Calculated properties

a-Si<sub>0.76</sub>Al<sub>0.24</sub>O<sub>0.387</sub>N<sub>0.995</sub>
functional: r²SCAN with HSE06's shift
remark: a learned potential made the glass
calculated optical band gap (Tauc): 4.852 eV
refractive index at 633 nm: 1.909

amorphous 58.6HfO<sub>2</sub>·31.4ZrO<sub>2</sub>·4.7La<sub>2</sub>O<sub>3</sub>·5.2SiO<sub>2</sub>
functional: r²SCAN with HSE06's shift
remark: a learned potential made the glass
calculated optical band gap (Tauc): 5.385 eV
refractive index at 633 nm: 2.080

amorphous 47ZnO·21SiO<sub>2</sub>·17SnO<sub>2</sub>·15WO<sub>3</sub>
functional: r²SCAN with HSE06's shift
remark: a learned potential made the glass
calculated optical band gap (Tauc): 3.964 eV
refractive index at 633 nm: 1.901

a-Ge<sub>24</sub>Si<sub>36</sub>Te<sub>40</sub>
functional: r²SCAN with HSE06's shift
remark: a learned potential made the glass; this method failed a lab check: Tauc gap, between like materials
calculated optical band gap (Tauc): 0.745 eV

a-In<sub>9</sub>As<sub>40</sub>Se<sub>51</sub>
functional: r²SCAN with HSE06's shift
remark: a learned potential made the glass; this method failed a lab check: Tauc gap, between like materials
calculated optical band gap (Tauc): 1.352 eV

amorphous 57.5La<sub>2</sub>O<sub>3</sub>·42.5SiO<sub>2</sub>
functional: r²SCAN with HSE06's shift
remark: a learned potential made the glass
calculated optical band gap (Tauc): 5.526 eV
refractive index at 633 nm: 1.942

amorphous 30.7B<sub>2</sub>O<sub>3</sub>·40.5SiO<sub>2</sub>·28.8GeO<sub>2</sub>
functional: r²SCAN with HSE06's shift
remark: a learned potential made the glass
calculated optical band gap (Tauc): 6.241 eV
refractive index at 633 nm: 1.488

amorphous 44.9Ta<sub>2</sub>O<sub>5</sub>·24.6HfO<sub>2</sub>·15.9GeO<sub>2</sub>·14.5SiO<sub>2</sub>
functional: r²SCAN with HSE06's shift
remark: a learned potential made the glass
calculated optical band gap (Tauc): 4.881 eV
refractive index at 633 nm: 1.977

a-Ge<sub>40</sub>Si<sub>13</sub>Se<sub>47</sub>
functional: r²SCAN with HSE06's shift
remark: a learned potential made the glass; this method failed a lab check: Tauc gap, between like materials
calculated optical band gap (Tauc): 1.060 eV

amorphous 59.8HfO<sub>2</sub>·31.5SrO·8.7Al<sub>2</sub>O<sub>3</sub>
functional: r²SCAN with HSE06's shift
remark: a learned potential made the glass
calculated optical band gap (Tauc): 5.596 eV
refractive index at 633 nm: 1.921

a-Ge<sub>21</sub>As<sub>23</sub>Sb<sub>26</sub>Te<sub>30</sub>
functional: r²SCAN with HSE06's shift
remark: a learned potential made the glass; this method failed a lab check: Tauc gap, between like materials
calculated optical band gap (Tauc): 0.433 eV

amorphous Hf57Zr23Ta15Si5 oxide
functional: r²SCAN with HSE06's shift
remark: a learned potential made the glass
calculated optical band gap (Tauc): 4.995 eV
refractive index at 633 nm: 2.115